Computed values

tetragonal Hf2Pd (I4/mmm) by PBEsol → modulus of rigidity (Hill average) 61.76 GPa, Hill Young's modulus EH 162.9 GPa, elastic constant C11 239.1 GPa, elastic constant C12 101.2 GPa, elastic constant C13 125.5 GPa, elastic constant C33 175.9 GPa